optB88-vdW//rev-vdW-DF2 gives Cp-covered Ir(111) (surface cell area 1.61 nm²) (remark: not checked against measurements) an adsorbate formation energy averaged over the layer, 0.6 nm⁻², with chemical potentials set by CH₄(g) and H₂(g) of 3.75 eV, an adsorbate formation energy averaged over the layer, 1.2 nm⁻², with chemical potentials set by CH₄(g) and H₂(g) of 3.84 eV, an adsorbate formation energy averaged over the layer, 1.9 nm⁻², with chemical potentials set by CH₄(g) and H₂(g) of 3.94 eV, an adsorbate formation energy averaged over the layer, 2.5 nm⁻², with chemical potentials set by CH₄(g) and H₂(g) of 4.01 eV, an adsorbate formation energy averaged over the layer, 3.1 nm⁻², with chemical potentials set by CH₄(g) and H₂(g) of 4.44 eV and an adsorbate formation energy averaged over the layer, 3.7 nm⁻², with chemical potentials set by CH₄(g) and H₂(g) of 4.81 eV. optB88-vdW//rev-vdW-DF2 gives an adlayer of NH2 on Mo(111) (1.2 nm² cell) an adsorbate formation energy averaged over the layer, 0.8 nm⁻², with chemical potentials set by NH₃(g) and H₂(g) of -1.25 eV, an adsorbate formation energy averaged over the layer, 3.3 nm⁻², with chemical potentials set by NH₃(g) and H₂(g) of -1.24 eV, an adsorbate formation energy averaged over the layer, 5.8 nm⁻², with chemical potentials set by NH₃(g) and H₂(g) of -1.22 eV, an adsorbate formation energy averaged over the layer, 7.5 nm⁻², with chemical potentials set by NH₃(g) and H₂(g) of -1.17 eV, an adsorbate formation energy averaged over the layer, 9.2 nm⁻², with chemical potentials set by NH₃(g) and H₂(g) of -1.07 eV and an adsorbate formation energy averaged over the layer, 11.6 nm⁻², with chemical potentials set by NH₃(g) and H₂(g) of -0.87 eV. rev-vdW-DF2 gives SiH₃-covered Si-terminated Mo₅Si₃(110) (surface cell area 1.01 nm²) (remark: not checked against measurements) an adsorbate formation energy averaged over the layer, 1.0 nm⁻², with chemical potentials set by SiH₄(g) and H₂(g) of -1.31 eV, an adsorbate formation energy averaged over the layer, 2.0 nm⁻², with chemical potentials set by SiH₄(g) and H₂(g) of -1.27 eV, an adsorbate formation energy averaged over the layer, 3.0 nm⁻², with chemical potentials set by SiH₄(g) and H₂(g) of -1.22 eV, an adsorbate formation energy averaged over the layer, 5.0 nm⁻², with chemical potentials set by SiH₄(g) and H₂(g) of -0.97 eV, an adsorbate formation energy averaged over the layer, 6.0 nm⁻², with chemical potentials set by SiH₄(g) and H₂(g) of -0.90 eV and an adsorbate formation energy averaged over the layer, 7.0 nm⁻², with chemical potentials set by SiH₄(g) and H₂(g) of -0.77 eV. RPBE//rev-vdW-DF2 gives SiCl-covered Si-terminated CoSi₂(111) (surface cell area 1.12 nm²) (remark: not checked against measurements; the surface itself rearranges) an average formation energy ΔE_form per adsorbed species at 11.7 adsorbates/nm², with gaseous SiH₄, HCl and H₂ as references of -0.10 eV. r²SCAN+rVV10//rev-vdW-DF2 predicts that an adlayer of EtCp on Ru(10-11) (1.59 nm² cell) (remark: not checked against measurements) has an adsorbate formation energy averaged over the layer, 0.6 nm⁻², with chemical potentials set by CH₄(g) and H₂(g) of 4.79 eV, an adsorbate formation energy averaged over the layer, 1.3 nm⁻², with chemical potentials set by CH₄(g) and H₂(g) of 4.91 eV, an adsorbate formation energy averaged over the layer, 1.9 nm⁻², with chemical potentials set by CH₄(g) and H₂(g) of 5.04 eV, an adsorbate formation energy averaged over the layer, 2.5 nm⁻², with chemical potentials set by CH₄(g) and H₂(g) of 5.11 eV, an adsorbate formation energy averaged over the layer, 3.2 nm⁻², with chemical potentials set by CH₄(g) and H₂(g) of 5.56 eV and an adsorbate formation energy averaged over the layer, 3.8 nm⁻², with chemical potentials set by CH₄(g) and H₂(g) of 5.90 eV. r²SCAN+rVV10//rev-vdW-DF2 predicts that an adlayer of Cp on Si-terminated tetragonal MoSi2(112) (surface cell area 1.24 nm²) (remark: not checked against measurements; the surface itself rearranges; a forced packing, past saturation) has an adsorbate formation energy averaged over the layer, 5.6 nm⁻², with chemical potentials set by CH₄(g) and H₂(g) of 6.70 eV. RPBE//rev-vdW-DF2 gives an adlayer of atomic I on Si-terminated NiSi2(111) (1.15 nm² cell) (remark: not checked against measurements) an average formation energy per adsorbed species at 0.9 per square nanometre, relative to I2 in the gas phase of -1.07 eV, an average formation energy per adsorbed species at 1.7 per square nanometre, relative to I2 in the gas phase of -1.08 eV, an average formation energy per adsorbed species at 2.6 per square nanometre, relative to I2 in the gas phase of -1.06 eV, an average formation energy per adsorbed species at 3.5 per square nanometre, relative to I2 in the gas phase of -0.95 eV, an average formation energy per adsorbed species at 4.3 per square nanometre, relative to I2 in the gas phase of -0.89 eV and an average formation energy per adsorbed species at 5.2 per square nanometre, relative to I2 in the gas phase of -0.79 eV. optB88-vdW//rev-vdW-DF2 gives an adlayer of dmap on Ni/Si-terminated NiSi(111) (1.54 nm² cell, dmap: 1-dimethylamino-2-propoxide) (remark: not checked against measurements; the surface itself rearranges; a forced packing, past saturation) an average formation energy per adsorbate at a coverage of 5.2 nm⁻², relative to gas-phase CH₄, H₂O, NH₃ and H₂ of 4.42 eV. r²SCAN+rVV10//rev-vdW-DF2 gives a layer of NH adsorbed on the (001) face of beta-Mo₂N terminated by both molybdenum and nitrogen (surface cell area 1.08 nm²) (remark: not checked against measurements; the surface itself rearranges; at best metastable in rev-vdW-DF2) an adsorbate formation energy averaged over the layer, 13.0 nm⁻², with chemical potentials set by NH₃(g) and H₂(g) of 0.26 eV. RPBE//rev-vdW-DF2 gives surface-bound CN on the (111) facet of platinum (surface cell area 1.29 nm²) an average formation energy ΔE_form per adsorbed species at 0.8 adsorbates/nm², with gaseous CH₄, NH₃ and H₂ as references of 3.27 eV, an average formation energy ΔE_form per adsorbed species at 3.1 adsorbates/nm², with gaseous CH₄, NH₃ and H₂ as references of 3.37 eV, an average formation energy ΔE_form per adsorbed species at 4.7 adsorbates/nm², with gaseous CH₄, NH₃ and H₂ as references of 3.37 eV, an average formation energy ΔE_form per adsorbed species at 6.2 adsorbates/nm², with gaseous CH₄, NH₃ and H₂ as references of 3.46 eV, an average formation energy ΔE_form per adsorbed species at 7.8 adsorbates/nm², with gaseous CH₄, NH₃ and H₂ as references of 3.56 eV and an average formation energy ΔE_form per adsorbed species at 9.3 adsorbates/nm², with gaseous CH₄, NH₃ and H₂ as references of 3.67 eV. optB88-vdW//rev-vdW-DF2 gives an atomic chlorine overlayer on the silicon-terminated (021) face of C49-TiSi₂ (unit cell with a < c < b) (surface cell area 1.36 nm²) (remark: not checked against measurements) an average formation energy per adsorbed species at 0.7 per square nanometre, relative to Cl₂ in the gas phase of -2.35 eV, an average formation energy per adsorbed species at 3.7 per square nanometre, relative to Cl₂ in the gas phase of -2.31 eV, an average formation energy per adsorbed species at 5.2 per square nanometre, relative to Cl₂ in the gas phase of -2.25 eV and an average formation energy per adsorbed species at 7.4 per square nanometre, relative to Cl₂ in the gas phase of -2.15 eV. RPBE//rev-vdW-DF2 predicts that an adlayer of CH3C on Hf/N-terminated HfN(100) (1.03 nm² cell) (remark: not checked against measurements; the program warned about an electronic state) has an adsorbate formation energy averaged over the layer, 6.8 nm⁻², with chemical potentials set by CH₄(g) and H₂(g) of 3.68 eV, an adsorbate formation energy averaged over the layer, 7.8 nm⁻², with chemical potentials set by CH₄(g) and H₂(g) of 3.80 eV, an adsorbate formation energy averaged over the layer, 8.8 nm⁻², with chemical potentials set by CH₄(g) and H₂(g) of 3.92 eV and an adsorbate formation energy averaged over the layer, 9.7 nm⁻², with chemical potentials set by CH₄(g) and H₂(g) of 4.11 eV. r²SCAN+rVV10//rev-vdW-DF2 predicts that surface-bound C₂H₅ on the (0001) facet of cobalt (surface cell area 0.85 nm²) (remark: not checked against measurements) has an adsorbate formation energy averaged over the layer, 1.2 nm⁻², with chemical potentials set by CH₄(g) and H₂(g) of 0.92 eV, an adsorbate formation energy averaged over the layer, 2.4 nm⁻², with chemical potentials set by CH₄(g) and H₂(g) of 1.03 eV and an adsorbate formation energy averaged over the layer, 3.5 nm⁻², with chemical potentials set by CH₄(g) and H₂(g) of 1.06 eV. RPBE//rev-vdW-DF2 predicts that NH₂-covered Al-terminated RuAl(100) (surface cell area 1.07 nm²) (remark: not checked against measurements; the surface itself rearranges) has an adsorbate formation energy averaged over the layer, 9.3 nm⁻², with chemical potentials set by NH₃(g) and H₂(g) of -0.41 eV, an adsorbate formation energy averaged over the layer, 11.2 nm⁻², with chemical potentials set by NH₃(g) and H₂(g) of -0.25 eV, an adsorbate formation energy averaged over the layer, 13.0 nm⁻², with chemical potentials set by NH₃(g) and H₂(g) of 0.10 eV and an adsorbate formation energy averaged over the layer, 14.0 nm⁻², with chemical potentials set by NH₃(g) and H₂(g) of 0.28 eV. rev-vdW-DF2 gives an adlayer of atomic I on Si-terminated MnP-type RhSi(011) (axes b < a < c) (1.58 nm² cell) (remark: not checked against measurements) an average formation energy per adsorbed species at 0.6 per square nanometre, relative to I2 in the gas phase of -1.45 eV, an average formation energy per adsorbed species at 2.5 per square nanometre, relative to I2 in the gas phase of -1.44 eV, an average formation energy per adsorbed species at 3.8 per square nanometre, relative to I2 in the gas phase of -1.47 eV, an average formation energy per adsorbed species at 5.1 per square nanometre, relative to I2 in the gas phase of -1.46 eV, an average formation energy per adsorbed species at 6.3 per square nanometre, relative to I2 in the gas phase of -1.39 eV and an average formation energy per adsorbed species at 7.6 per square nanometre, relative to I2 in the gas phase of -1.33 eV. rev-vdW-DF2 gives F-covered NiAl(110) surface with Al/Ni termination (atomic F adlayer) (surface cell area 0.94 nm²) (remark: not checked against measurements; lies above a mixture of thinner and denser layers in rev-vdW-DF2) an average formation energy per adsorbed species at 4.3 per square nanometre, relative to F₂ in the gas phase of -3.79 eV, an average formation energy per adsorbed species at 6.4 per square nanometre, relative to F₂ in the gas phase of -3.74 eV, an average formation energy per adsorbed species at 8.5 per square nanometre, relative to F₂ in the gas phase of -3.75 eV and an average formation energy per adsorbed species at 10.7 per square nanometre, relative to F₂ in the gas phase of -3.76 eV. rev-vdW-DF2 gives CH-covered Al-terminated Al₃Ti(110) (surface cell area 1.4 nm²) (remark: not checked against measurements; the surface itself rearranges; at best metastable in rev-vdW-DF2; may be far too high, as forms that rebuild the surface were set aside) an adsorbate formation energy averaged over the layer, 9.3 nm⁻², with chemical potentials set by CH₄(g) and H₂(g) of 1.54 eV. RPBE//rev-vdW-DF2 predicts that I-covered RhAl(110) surface with Al/Rh termination (atomic I adlayer) (surface cell area 1.01 nm²) (remark: not checked against measurements) has an average formation energy per adsorbed species at 6.9 per square nanometre, relative to I2 in the gas phase of -0.92 eV and an average formation energy per adsorbed species at 7.9 per square nanometre, relative to I2 in the gas phase of -0.68 eV. r²SCAN+rVV10//rev-vdW-DF2 predicts that an adlayer of atomic Ni on Ni-terminated δ-Ni2Si(100) (axes b < a < c) (surface cell area 1.05 nm²) (remark: not checked against measurements; may include the slab's own magnetism) has a mean energy of formation per adsorbate from Ni(s) at 1.0 per nm² of 0.17 eV and a mean energy of formation per adsorbate from Ni(s) at 22.9 per nm² of 0.20 eV. rev-vdW-DF2 predicts that atomic iodine adsorbed as a layer on Si-terminated TaSi₂(101̄2) (surface cell area 1.53 nm²) (remark: not checked against measurements; the surface itself rearranges) has an average formation energy per adsorbed species at 7.9 per square nanometre, relative to I2 in the gas phase of -1.23 eV. RPBE//rev-vdW-DF2 gives PtSi(011) (Si termination, axes b < a < c) with a CN adlayer (surface cell area 1.58 nm²) (remark: not checked against measurements; the surface itself rearranges) an average formation energy ΔE_form per adsorbed species at 5.7 adsorbates/nm², with gaseous CH₄, NH₃ and H₂ as references of 2.83 eV and an average formation energy ΔE_form per adsorbed species at 6.3 adsorbates/nm², with gaseous CH₄, NH₃ and H₂ as references of 2.95 eV. optB88-vdW//rev-vdW-DF2 predicts that an adlayer of NH2 on N-terminated ε-TaN(10-11) (1.12 nm² cell) (remark: not checked against measurements; at best metastable in rev-vdW-DF2; a forced packing, past saturation) has an adsorbate formation energy averaged over the layer, 14.3 nm⁻², with chemical potentials set by NH₃(g) and H₂(g) of -0.33 eV. rev-vdW-DF2 gives an adlayer of atomic P on Rh(211) (1.07 nm² cell) an adsorbate formation energy averaged over the layer, 13.1 nm⁻², with chemical potentials set by PH₃(g) and H₂(g) of -1.58 eV. RPBE//rev-vdW-DF2 gives an adlayer of SiF on Ru/Si-terminated CsCl-type RuSi(110) (0.97 nm² cell) (remark: not checked against measurements; lies above a mixture of thinner and denser layers in rev-vdW-DF2) an average formation energy ΔE_form per adsorbed species at 6.2 adsorbates/nm², with gaseous HF, SiH₄ and H₂ as references of -1.24 eV.